When CePd2Al7In (Cm, monoclinic) is calculated with rVV10 (remark: doubtful: it includes the strain energy of another functional's geometry), the energy of mixing ΔE_mix (reference states: CePd2Al8 and CePd2In8, both in space group C2/m) is 33.05 meV per atom.